DFT results

HSE06@PBE run on P2TeO8 (space group C2/m) finished: calculated bandgap = 2.8 eV
PBEsol run on Sn2GeSiO6 (space group R3) finished: calculated bandgap = 2.0 eV
HSE06@PBE run on HgZnCl4, sheet finished: calculated bandgap = 3.8 eV
GW (G0W0@PBEsol) run on Li2TaNbO6 (space group Amm2) finished: calculated bandgap = 5.7 eV
vdW-DF-cx run on GaP (space group P-6m2), at 1.5 GPa finished: calculated bandgap = 0.5 eV [experiment: GaP (phase not stated) at ambient pressure: band gap = 2.25 eV (300 K, thermal band gap)]
PBEsol run on PtNiGe (space group P6_3/mmc), pressurized to 10 GPa finished: calculated bandgap = 0.0 eV
HSE06 run on TiSn3S8 (space group R-3m), (0001) in-plane biaxial strain of +2.25% finished: calculated bandgap = 1.3 eV
GW (G0W0@PBE) run on fluorite CdF2 (space group Fm-3m) finished: calculated bandgap = 5.4 eV [experiment: band gap = 8.0 eV (approximate value)]